{"compound": "PrAsO4(001)", "space_group": "I4_1/a, tetragonal", "system": "11.5-Å-thick slab", "method": "PBEsol", "surface energy [J m-2]": 0.75}